DFT results

Calculations on tetragonal uranium oxytelluride (UOTe) (P4/nmm, tetragonal) with r²SCAN yield a theoretical density of 10.19 g cm⁻³, a decomposition energy ΔEd (compound minus competing phases) of -20 meV/atom, a cohesive energy of 5.93 eV atom⁻¹ and a density of states at the Fermi level of 0.23 per eV per atom. As measured, it has a density of 10.55 g/cm³ (tetragonal).
With r²SCAN+rVV10, we obtain for tetragonal BaIn₂GeN₄ (I-42m, tetragonal) a theoretical density of 6.75 g cm⁻³, a decomposition energy ΔEd (compound minus competing phases) of 118 meV/atom and a cohesive energy of 4.18 eV atom⁻¹.
Calculations on monoclinic tin monosulfide (SnS) (P2₁/c, monoclinic) (no spin) with r²SCAN+rVV10 yield a theoretical density of 5.03 g cm⁻³ and a cohesive energy of 3.78 eV atom⁻¹. Measurements on SnS (Pnma) find a cohesive energy of 682 kJ/mol (heats of formation). Measurements on SnS (orthorhombic, Pnma) find a density of 5.08 g/cm³.
With r²SCAN, we obtain for orthorhombic AcInN₂ (Pnma, orthorhombic) a theoretical density of 9.23 g cm⁻³ and a cohesive energy of 4.61 eV atom⁻¹.
Calculations on orthorhombic RhTlInPb (C222₁, orthorhombic) with r²SCAN yield a theoretical density of 10.72 g cm⁻³, a decomposition energy ΔEd (compound minus competing phases) of 113 meV/atom, a cohesive energy of 3.34 eV atom⁻¹ and a density of states at the Fermi level of 0.43 per eV per atom.
With r²SCAN, we obtain for rhombohedral Cs₄Ge₄Ta₂O₁₅ (R-3m, rhombohedral) a theoretical density of 5.19 g cm⁻³, a decomposition energy ΔEd (compound minus competing phases) of 51 meV/atom and a cohesive energy of 5.32 eV atom⁻¹.
Calculations on Ag2NiFeSe4 (I-4) with r²SCAN+rVV10 yield a theoretical density of 5.88 g cm⁻³, a decomposition energy ΔEd (compound minus competing phases) of 94 meV/atom, a cohesive energy of 3.57 eV atom⁻¹ and a density of states at the Fermi level of 0.10 per eV per atom.
With r²SCAN+rVV10, we obtain for Ba13B66 (Amm2) a theoretical density of 4.36 g cm⁻³, a decomposition energy ΔEd (compound minus competing phases) of 18 meV/atom, a cohesive energy of 6.11 eV atom⁻¹ and a density of states at the Fermi level of 0.04 per eV per atom.
With r²SCAN, we obtain for hexagonal PdCd₂In (P6₃/mmc, hexagonal) a theoretical density of 9.16 g cm⁻³, a decomposition energy ΔEd (compound minus competing phases) of 25 meV/atom, a cohesive energy of 2.47 eV atom⁻¹ and a density of states at the Fermi level of 0.25 per eV per atom.
With r²SCAN+rVV10, we obtain for Mg2Mo3O8 (P63mc) a theoretical density of 5.47 g cm⁻³, a decomposition energy ΔEd (compound minus competing phases) of -50 meV/atom and a cohesive energy of 5.89 eV atom⁻¹.
Calculations on triclinic Bi₃CuW₃TeO₁₆ (P1, triclinic) with r²SCAN yield a theoretical density of 8.13 g cm⁻³, a decomposition energy ΔEd (compound minus competing phases) of 23 meV/atom and a cohesive energy of 5.20 eV atom⁻¹.
With r²SCAN, we obtain for NbSi (Cmcm) a theoretical density of 6.55 g cm⁻³, a decomposition energy ΔEd (compound minus competing phases) of 40 meV/atom, a cohesive energy of 6.15 eV atom⁻¹ and a density of states at the Fermi level of 0.51 per eV per atom.
With r²SCAN, we obtain for monoclinic Ta₉Sn₂C₆ (Cm, monoclinic) (no spin) a theoretical density of 13.11 g cm⁻³, a cohesive energy of 7.77 eV atom⁻¹ and a density of states at the Fermi level of 0.38 per eV per atom.
With r²SCAN, we obtain for La2Hf2O5S2 (I4/mmm) a theoretical density of 6.62 g cm⁻³, a decomposition energy ΔEd (compound minus competing phases) of -11 meV/atom and a cohesive energy of 7.15 eV atom⁻¹.
With r²SCAN+rVV10, we obtain for trigonal Al₈Cr₃Te₁₆ (P-3m1, trigonal) a theoretical density of 4.89 g cm⁻³, a decomposition energy ΔEd (compound minus competing phases) of 31 meV/atom, a cohesive energy of 3.49 eV atom⁻¹ and a density of states at the Fermi level of 0.17 per eV per atom.
With r²SCAN, we obtain for ScMnFe5InSn5 (Cmmm) a theoretical density of 8.00 g cm⁻³, a decomposition energy ΔEd (compound minus competing phases) of 26 meV/atom, a cohesive energy of 3.89 eV atom⁻¹ and a density of states at the Fermi level of 0.38 per eV per atom.